First-principles data

Crystal & Space group & Case & Theory & Result \\
\hline
Ni₄PdCo₃ & Pmm2 & Ga substitutional on Co (next to 6 Co, 2 Ni and 4 Pd), 1 in 12 & PBEsol+DMFT & long-time d-shell moment in the paramagnet (maximum over sites) 1.363 Bohr magnetons; instantaneous d-shell moment (maximum over sites) 1.786 Bohr magnetons \\
Zn₄CdS₂Se₃ & R3m & (112̄0) slab, 6.0 Å film & HSE06 & surface energy γ 0.40 J/m^2 \\
ScYO₄ & Cm & (010) slab, 8.9 Å film & PBEsol & electron affinity χ 1.46 eV \\
Ta₃Zr₂Si₄ & P2₁/c & (010) slab, 3.4 Å film & r2SCAN & surface energy γ 2.61 J/m^2 \\